Calculated properties

With DFT-r2SCAN, we obtain for MgZrIrCo [P42/mmc] a density of 9.853 g/cm³ and a mean distance to the nearest neighbour of 2.720 Å.
Calculations on Ta2GaSe2 (tantalum gallium selenide) [R-3m, #166] with r²SCAN+D3(BJ) yield a density of 10.05 g/cm³, a mean distance to the nearest neighbour of 2.587 Å, a lattice constant a of 3.262 Å, a lattice constant c of 31.71 Å and a mean distance from the Ga site to its 6 nearest neighbours of 2.770 Å.